{"compound": "Sb2Te3", "system": "antimony recoil atom, quintuple-layer tetradymite, 6 bonded Te, 140 atoms at 0 K with the r2SCAN+rVV10 lattice, PKA direction roughly 3° from [000-1], 49° from pointing at a bonded neighbour, its line passing 2.3 Å from the Sb atom 4.0 Å ahead, a single 5.76 eV recoil event", "method": "PBEsol on r2SCAN geometries", "remark": "not checked against measurements", "total formation energy of the relaxed residual defects [eV]": 2.74}
{"compound": "cubic AlSb", "space_group": "F-43m, No. 216", "system": "antimony recoil atom, 24.8 eV PKA bonded to 4 Al, 144-atom supercell, 0 K, recoil along [-0.08 -1 -0.75], 33° from the direction to a bonded neighbor, impact parameter 0.7 Å relative to the Sb atom 4.3 Å ahead, single trajectory", "method": "HSE06 on r2SCAN geometries", "remark": "not checked against measurements", "total formation energy of the relaxed residual defects [eV]": 4.11}
{"compound": "cubic BN", "space_group": "F-43m, No. 216", "system": "boron recoil atom, 117 eV PKA bonded to 4 N, 184-atom supercell, 0 K, recoil along [0.27 -0.77 1], 48° from the direction to a bonded neighbor, impact parameter 0.6 Å relative to the B atom 2.5 Å ahead, single trajectory", "method": "r²SCAN", "remark": "not checked against measurements", "total formation energy of the relaxed residual defects [eV]": 15.50}